Computed values

Crystal & Symmetry & System & Method & Remark & Result & experiment \\
\hline
NbRe2S3Se3 & P3m1 & - & r²SCAN & - & mean density of states in a window of roughly ±0.2 eV centred on E_F 0.771 states/eV per atom & - \\
Cd2GaLiTe4 & I-42m & - & r²SCAN & without LO-TO splitting & highest-frequency Γ mode without LO–TO splitting 298 cm^-1 & - \\
ordered In0.4Ga0.6As & Imm2 & - & GW (G₀W₀@r²SCAN) & - & calculated smallest valence-to-conduction band gap at the same k-point 0.867 eV & In0.4Ga0.6As (alloy, F-43m): band gap = 0.9 eV (polycrystal, direct, n-type, extrapolated to 0 K, optical absorption) \\
C14H10 & P21 & at 3 gigapascals & PBEsol+D3(BJ) & - & m_h* (harmonic average over directions) 1.711 m_e & - \\